First-principles data

r2SCAN meta-GGA run on CuSbSe [P213], Mn substituting for Sb, 1 in 8 finished: energy of substitution = -0.31 eV
TM run on Hf₂TaS₄Se₂ [P3̄m1], Sb-for-S substitution (site 2 of 2), substitution level 1/16 (remark: doubtful: it includes the strain energy of another functional's geometry) finished: energy of substitution = 3.06 eV